{"compound": "LiHg3 (0001) surface", "space_group": "P63/mmc, hexagonal", "system": "9.4 Å thick film", "method": "SevenNet-l3i5 (machine-learned potential)", "surface energy [J/m²]": 0.2}
{"compound": "Cu4Zn2HfTiSe8", "space_group": "C2, monoclinic", "method": "GGA-PBEsol", "mean distance from Hf to its 4 nearest neighbours [Å]": 2.519, "mean distance from Ti to its 4 nearest neighbours [Å]": 2.419}
{"compound": "ordered InP0.5As0.5 (11-20) surface", "space_group": "P3m1, trigonal", "system": "6.3 Å thick film", "method": "PBE0@PBE", "electron affinity [eV]": 3.7}
{"compound": "orthorhombic thallium monoiodide", "system": "two-dimensional crystal, 4L", "method": "HSE06@PBE", "ionization potential [eV]": 5.5, "experimental value": "TlI (Cmcm): ionisation energy 5.6 eV (photoelectric emission)"}
{"compound": "Y2Al3InN6", "space_group": "C2/m, monoclinic", "method": "vdW-DF-C09", "mean electron mass [electron masses]": 0.40}
{"compound": "Li4Mg2SiSn", "space_group": "Cmm2", "system": "neutral Si vacancy, 32-atom cell, from the pure elements", "method": "LAK", "remark": "doubtful: it includes the strain energy of another functional's geometry", "defect formation energy [eV]": 1.7}
{"compound": "LiNbO3", "system": "(0001) film, about 9 Å thick, with Na for the outermost Li", "method": "HSE06@PBE", "calculated smallest direct gap [eV]": 5.692}
{"compound": "ordered W0.5Mo0.5", "space_group": "Pmmm, orthorhombic", "method": "GGA-PBE", "density of states within about 0.2 eV of the Fermi level [states/eV per atom]": 0.526}
{"compound": "Cu2InScO4", "space_group": "P-3m1", "system": "(11-20) surface, 6.5 Å film", "method": "GGA-PBEsol", "calculated smallest direct gap [eV]": 0.647}
{"compound": "WMo2ReS8", "space_group": "Pmm2, orthorhombic", "method": "PBE+D3(BJ)", "lattice constant a [Å]": 3.136, "lattice constant b [Å]": 12.07, "lattice constant c [Å]": 5.458}
{"compound": "ScZr3Si4 (100) surface", "space_group": "Imm2, orthorhombic", "system": "7.6 Å thick film", "method": "GGA-PBE", "work function [eV]": 4.0}
{"compound": "Ba4F4I3Cl", "space_group": "I4mm", "method": "SevenNet-l3i5 (machine-learned potential)", "volume [Å³ per atom]": 30}
{"compound": "beta-gallium monosulfide", "system": "two-dimensional crystal, 2L", "method": "PET-OMAD-S+D3(BJ) (machine-learned potential)", "cleavage energy [J/m²]": 0.5}
{"compound": "anti-K2NiF4-type Sr4Sb2O (100) surface", "system": "9.9 Å thick film", "method": "GGA-PBEsol", "surface energy [J/m²]": 0.8}
{"compound": "GeBiSbTe4", "space_group": "R3m, rhombohedral", "system": "two-dimensional crystal, 1 ML", "method": "LDA", "remark": "doubtful", "ionization potential [eV]": 4.7}
{"compound": "fluorite-type strontium difluoride (110) surface", "system": "14.3 Å thick film", "method": "GGA-PBEsol", "ionization potential [eV]": 6.5, "experimental value": "SrF2 (Fm-3m): ionisation energy 10.96 eV (printed as work function, Fermi energy plus half the gap)"}
{"compound": "anti-K2NiF4-type Ca4P2O (100) surface", "system": "11.1 Å thick film", "method": "HSE06", "calculated smallest direct gap [eV]": 0.673}
{"compound": "MoSiC2 (11-20) surface", "space_group": "P3m1, trigonal", "system": "9.4 Å thick film", "method": "vdW-DF", "density of states within about 0.2 eV of the Fermi level [states/eV per atom]": 0.405}
{"compound": "ordered Zr0.5Ti0.5Si (010) surface", "space_group": "Pmn21, orthorhombic", "system": "6.8 Å thick film", "method": "GGA-PBE", "surface energy [J/m²]": 2.4}
{"compound": "LaNiZn", "space_group": "P-62m", "method": "LDA", "calculated band gap [eV]": 0.0}
{"compound": "YScTa2O8", "space_group": "P2, monoclinic", "method": "r²SCAN", "calculated band gap [eV]": 4.7}
{"compound": "CaF2-type cobalt disilicide", "method": "GGA-PBEsol", "energy of formation [eV per atom]": -0.6, "experimental value": "formation enthalpy -24.6 kcal/mol (298 K)"}
{"compound": "ordered ZrGe0.75Sn0.25", "space_group": "P3m1, trigonal", "system": "Sb atom occupying a Ge lattice site (Sb(Ge)) (next to 3 Sn and 3 Zr), +2.4% biaxial strain in the (0001) plane (indexed on the ordered cell), 8.33% Sb doping", "method": "r²SCAN", "density of states within about 0.4 eV of the Fermi level [states/eV per atom]": 0.642}
{"compound": "strontium zirconium trioxide", "space_group": "P4/mbm, tetragonal", "method": "GGA-PBEsol", "energy of formation [eV per atom]": -3.4, "experimental value": "SrZrO3 (Pnma): formation enthalpy -1767.3 kJ/mol (298 K)"}
{"compound": "cubic calcium zirconium trioxide", "space_group": "Pm-3m, cubic", "system": "Nb atom occupying a Zr lattice site (Nb(Zr)), 25% Nb-doped", "method": "HSE06", "calculated widest gap near the Fermi level [eV]": 4.220, "calculated gap between filled and empty levels [eV]": 0.000}
{"compound": "Sc3In2N5", "space_group": "I4/mmm", "method": "GGA-PBEsol", "elastic Debye temperature [K]": 660.8}
{"compound": "rhombohedral perovskite cesium tribromogermanate", "system": "Sb atom occupying a Ge lattice site (Sb(Ge)), site fraction 1/7", "method": "PET-OMat-S (machine-learned potential)", "substitution energy [eV]": 0.9}
{"compound": "monoclinic gallium sesquioxide (110) surface", "system": "12.0 Å thick film", "method": "GGA-PBE", "mean distance to the nearest neighbour [Å]": 1.858, "distance between the film's outermost nuclei [Å]": 11.39, "shortest distance between two atoms [Å]": 1.815}
{"compound": "TiMoFe2", "space_group": "P4/mmm, tetragonal", "method": "GGA-PBE", "volume [Å³ per atom]": 13}
{"compound": "K2MnTe2", "space_group": "Ibam, orthorhombic", "system": "Sb atom occupying a Te lattice site (Sb(Te)), 12.5% Sb-doped", "method": "GGA-PBE", "lattice constant a [Å]": 7.442, "lattice constant b [Å]": 14.35, "lattice constant c [Å]": 6.982, "mean distance from the doped site to its 2 nearest neighbours [Å]": 2.667, "change in volume per atom [%]": -0.282}
{"compound": "KNaSbNbO6", "space_group": "F-43m, cubic", "system": "neutral Na antisite on the Nb site (Na(Nb)), 40-atom supercell, elemental reference states", "method": "PET-OMat-S (machine-learned potential)", "defect formation energy [eV]": 11.3}
{"compound": "lutecium (0001) surface", "space_group": "P63/mmc, hexagonal", "system": "16.1 Å thick film", "method": "r2SCAN+D3(BJ)", "remark": "doubtful: it includes the strain energy of another functional's geometry", "surface energy [J/m²]": 1.5}